Q: What does DFT-LDA give for a two-dimensional crystal of HfZr3S8 [P2/m] (1-layer-thick film) (remark: doubtful)?
A: The effective mass of electrons is 0.47 m0.

Q: What does HISS give for the Sr2MgBi2 (110) surface [Cmc21] (t_film = 18.8 Å)?
A: The conduction band minimum below the vacuum level is 2.34 eV.

Task: estimate the HSE06 hybrid DFT result for HfTiV2O8 [Pm].
Answer: highest spin moment of any atom 1.037 μ_B

Task: estimate the r2SCAN meta-GGA result for Li4Nb4S7O [Cm] (remark: doubtful).
Answer: effective mass of electrons 0.88 m0

Task: estimate the HSE06 hybrid DFT result for the (110) surface of HfNi8 [I4/mmm] (10.7 Å film).
Answer: computed bandgap energy 0.00 eV

Q: What does DFT (PBEsol) give for the Ba2Bi2O2Te3 (010) surface [C2/m] (t_film = 4.3 Å)?
A: The conduction band minimum below the vacuum level is 3.02 eV.

Task: estimate the PBEsol+SOC result for a slab cut parallel to the (0001) plane of Fe2Co3 (parent-cubic {111} orientation, thickness of about 8 Å, with replacement of the outermost cobalt by palladium).
Answer: total magnetic moment per atom 1.85 μB/atom

Task: estimate the r2SCAN meta-GGA result for the Cd2HgSSe2 (100) surface [I-4m2] (t_film = 4.3 Å).
Answer: specific surface energy 0.27 J/m2

Q: What does PET-OMAD-S+D3(BJ) (machine-learned potential) give for InGa2Al3P6 [R3]?
A: The formation enthalpy is -0.40 eV/atom.

In experiments on bulk TaB2 (P6/mmm), the band gap is 0 eV (metallic, no gap).
Task: estimate the N12 result for the (100) surface of TaB2 [I41/amd] (9.5 Å film).
Answer: computed bandgap energy 0.00 eV

Q: What does SOGGA give for the Ta3Nb8 (001) surface [C2/m] (t_film = 12.4 Å)?
A: The D(E) averaged from about 0.2 eV below to about 0.2 eV above EF is 1.314 states/eV per atom.

Q: What does r2SCAN meta-GGA give for TiPt2Al4 [R-3m]?
A: The average volume per atom is 15.8 Å³ per atom.